Computed values

HfO₂ + 6.25 at.% Ca (cation basis), orthorhombic Pbca, antipolar, with 3.12% of O sites empty to balance the dopant charge, clamped to the polar phase's (111) plane at 0% biaxial strain, in its own lowest orientation, one quasi-random Hf30Ca2O62 cell by HSE06 on r2SCAN+rVV10 geometries (remark: not checked against measurements) => calculated E_g (counting any defect levels) 5.3 eV
antipolar o-phase of Hf₀.₅Zr₀.₅O₂ with space group P 2_1/b 2_1/c 2_1/a (Pbca), clamped to the polar phase's (101) plane at 0% biaxial strain, in its own lowest orientation, one quasi-random Hf16Zr16O64 cell by HSE06 on r2SCAN+rVV10 geometries (remark: not checked against measurements) => calculated E_g 5.6 eV
polar orthorhombic (Pca21) HfO2 with Ti on 12.5% of the cation sites, (111) film at -2% biaxial strain, one quasi-random Hf28Ti4O64 cell, uniform polarization reversal through the tetragonal structure by HSE06 on r2SCAN+rVV10 geometries (remark: the tetragonal structure is distorted) => calculated E_g (at the transition state) 4.8 eV
tetragonal (P42/nmc) HfO2 with Al on 6.25% of the cation sites and H on 3.12% of the anion sites, stress-free, one quasi-random Hf30Al2O62H2 cell by HSE06 on r2SCAN+rVV10 geometries (remark: not checked against measurements) => calculated E_g (counting any defect levels) 6.2 eV
Ba/Ta co-doped tetragonal HfO₂ (P42/nmc) with 6.25% Ba and 12.5% Ta on the cation sites, stress-free, one quasi-random Hf26Ta4Ba2O64 cell by DFT-r2SCAN (remark: not checked against measurements; the tetragonal cell is distorted, and is tetragonal only on average) => calculated E_g (counting any defect levels) 3.8 eV
ZrO₂:(Mg,Ta) in the polar Pca2₁ phase, on 3.12% and 6.25% of cation sites respectively, stress-free, one quasi-random Zr29Ta2MgO64 cell, uniform polarization reversal through the tetragonal structure by HSE06 on r2SCAN+rVV10 geometries => calculated E_g (at the transition state) 5.5 eV
Zn and Zr co-doped wurtzite AlN (16.7% and 16.7% of cation sites, respectively), (0001) film at +2% biaxial strain, one quasi-random Al32Zn8Zr8N48 cell, lowest unconstrained path found for polarization reversal in 48 formula units by HSE06 on r2SCAN+rVV10 geometries => calculated E_g (at the transition state) 2.9 eV
layered hexagonal (held flat) AlN with Zn on 8.33% of the cation sites and Ti on 8.33% of the cation sites, clamped to the wurtzite phase's (0001) plane at -1% biaxial strain, one quasi-random Al40Zn4Ti4N48 cell by HSE06 on r2SCAN+rVV10 geometries (remark: this method missed its lab check) => calculated E_g (counting any defect levels) 2.4 eV